Calculated properties

We ran r2SCAN+rVV10 on V_Sc[0] in ScYO3 (R-3) (40-atom cell) and found that its theoretical widest gap near the Fermi level is 3.913 eV and its theoretical gap between filled and empty levels is 0.803 eV. Experimentally, ScYO3 (amorphous) has a band gap of 6.0 eV (film).
We ran SOGGA on the (10-10) surface of Sc4Rh2AuCu (R-3m) (4.0 Å film) and found that its work function is 3.14 eV.
When V_Ga[0] (site 5 of 6) in Al2Ga6AsSb7 (P3m1) (48-atom cell) is calculated with HSE12s (remark: doubtful: a hybrid seldom loses a moment, so this one has probably kept a false state from its start), the theoretical gap between filled and empty levels is 0.000 eV, the net spin moment of the cell is 0.000 μB and the largest spin moment on one atom is 0.328 μB.
When Ag_Mn in VBiMnO5 (P1) (1 in 4) is calculated with PBEsol+U, the net spin moment of the cell is 4.001 μB and the largest spin moment on one atom is 4.634 μB.
We ran PBEsol on NbRhPt3 (Cmcm) and found that its energy of formation is -0.56 eV per atom.
We ran r2SCAN on In_Pd in Pd3RhAs8 (R-3) (1 in 6) and found that its lattice constant a is 8.579 Å, its lattice constant c is 10.51 Å, its mean distance from the doped site to its 6 nearest neighbours is 2.717 Å and its change in volume per atom is 3.274 %.
When Co_Ru in CuAgRuO4 (Imma) (1 in 4) is calculated with PBEsol+DMFT, the largest lasting moment of a d shell in the paramagnet is 2.014 μB and the largest instantaneous moment of a d shell is 2.449 μB.
When In_Pd in MnP-type PdSi (1 in 16) is calculated with PBEsol, the density of states within about 0.4 eV of the Fermi level is 0.318 states/eV per atom.
We ran r2SCAN on a slab cut parallel to the (010) plane of Co6TaTi5 (about 12 Å thick ({110} on the underlying cubic axes)) (remark: doubtful) and found that its density of states within about 0.2 eV of the Fermi level is 0.672 states/eV per atom, its spin polarisation near the Fermi level is 47.18 % and its largest spin moment on one atom is 1.322 μB.
We ran HSE06 on the Au2Pd (11-20) surface (R-3m) (7.1 Å film) and found that its theoretical band gap is 0.00 eV.
When S substituting for O in SrBi2O6 (P-31m) (1 in 18) is calculated with r2SCAN, the lattice constant a is 5.611 Å, the lattice constant c is 5.463 Å, the mean distance from the doped site to its 2 nearest neighbours is 2.522 Å and the change in volume per atom is 3.299 %.
When V_Zn[0] (site 1 of 2) in Zn4Mg3O7 (C2/m) (42-atom cell) is calculated with HSE06, the theoretical widest gap near the Fermi level is 3.638 eV, the theoretical gap between filled and empty levels is 0.304 eV, the net spin moment of the cell is 2 μB and the largest spin moment on one atom is 0.369 μB.